First-principles data

## wurtzite AlN (P63mc), (10-10) surface, ending in AlN over AlN
DFT (r2SCAN) results
height of occupied surface states above the valence-band maximum (VBM): 0.39 eV
empty surface state depth below E<sub>C</sub>: 1.20 eV
isotropic surface stress f (tensile positive): -1.9 N/m

## Ca2LaRuO6 (Pc), (0 1 0) slab, terminated by O over O and CaO
DFT (r2SCAN) results
height of occupied surface states above the valence-band maximum (VBM): 0.19 eV
isotropic surface stress f (tensile positive): 0.3 N/m

## KNH2SO3 (Pbcm), (011) surface, ending in H over N, H (out of HO), O (out of HO), O, S, O and 2 K
DFT (r2SCAN) results
height of occupied surface states above the valence-band maximum (VBM): 0.12 eV
isotropic surface stress f (tensile positive): 0.1 N/m

## nickel chromate (NiCrO<sub>4</sub>) (Cmcm), (110) surface, terminated by O over Cr and 2 O
r²SCAN+U results
height of occupied surface states above the valence-band maximum (VBM): 0.60 eV
isotropic surface stress f (tensile positive): 0.4 N/m

## manganese(IV) selenite (Mn(SeO<sub>3</sub>)<sub>2</sub>) (P2<sub>1</sub>/c), (010) surface, terminated by O over O, Se, O and Mn
r²SCAN+U results
height of occupied surface states above the valence-band maximum (VBM): 0.80 eV
empty surface state depth below E<sub>C</sub>: 0.41 eV
isotropic surface stress f (tensile positive): 0.1 N/m

## K6Pb2O5 (P-1), (12-2) surface, ending in O over K6Pb2O4
DFT (r2SCAN) results
height of occupied surface states above the valence-band maximum (VBM): 0.81 eV
empty surface state depth below E<sub>C</sub>: 1.21 eV
isotropic surface stress f (tensile positive): 0.4 N/m

## vanadium monoselenide (VSe) (P6<sub>3</sub>/mmc), (10-10) surface, terminated by Se over 2 V
DFT (r2SCAN) results
height of occupied surface states above the valence-band maximum (VBM): 0.14 eV
empty surface state depth below E<sub>C</sub>: 0.19 eV
isotropic surface stress f (tensile positive): 0.8 N/m

## MoF3 (R-3c), (0001) surface, ending in half a plane of Mo over 3 F
r²SCAN+U results
height of occupied surface states above the valence-band maximum (VBM): 0.53 eV
empty surface state depth below E<sub>C</sub>: 1.67 eV
isotropic surface stress f (tensile positive): -0.3 N/m

## Ca2CrTaO6 (P21/c), (010) surface, ending in 2 O over Ca
r²SCAN+U results
height of occupied surface states above the valence-band maximum (VBM): 0.75 eV
empty surface state depth below E<sub>C</sub>: 0.23 eV
isotropic surface stress f (tensile positive): 0.5 N/m

## VP2O7 (P21), (10-1) surface, ending in O (out of 3 O) over O, P2O, 2 O (out of 3 O) and O
r²SCAN+U results
height of occupied surface states above the valence-band maximum (VBM): 0.38 eV
isotropic surface stress f (tensile positive): -0.1 N/m

## 33R-silicon carbide(11-20) surface, terminated by SiC over SiC
DFT (r2SCAN) results
height of occupied surface states above the valence-band maximum (VBM): 0.42 eV
empty surface state depth below E<sub>C</sub>: 0.82 eV
isotropic surface stress f (tensile positive): -1.2 N/m

## BaAl4O7 (C2/c), (31-1) surface, ending in O (out of AlO) over half a plane of O, Al (out of AlO) and O
DFT (r2SCAN) results
height of occupied surface states above the valence-band maximum (VBM): 0.62 eV
isotropic surface stress f (tensile positive): 0.9 N/m

## CaGe<sub>2</sub>O<sub>5</sub>(100) surface (Pbam), terminated by 2 O over Ca
DFT (r2SCAN) results
height of occupied surface states above the valence-band maximum (VBM): 0.38 eV
isotropic surface stress f (tensile positive): 0.0 N/m

## beta-zinc oxalate(011) surface, terminated by O over O and C
DFT (r2SCAN) results
height of occupied surface states above the valence-band maximum (VBM): 0.46 eV
empty surface state depth below E<sub>C</sub>: 0.30 eV
isotropic surface stress f (tensile positive): 0.3 N/m

## dolomite-type CaCo(CO<sub>3</sub>)<sub>2</sub>(10-14) surface, terminated by O over O and C
r²SCAN+U results
height of occupied surface states above the valence-band maximum (VBM): 0.13 eV
isotropic surface stress f (tensile positive): 1.3 N/m

## K<sub>2</sub>Ni(SO<sub>4</sub>)<sub>2</sub>·6H<sub>2</sub>O(010) surface (P2<sub>1</sub>/c), terminated by O over H
r²SCAN+U results
height of occupied surface states above the valence-band maximum (VBM): 0.25 eV
empty surface state depth below E<sub>C</sub>: 0.19 eV
isotropic surface stress f (tensile positive): 0.1 N/m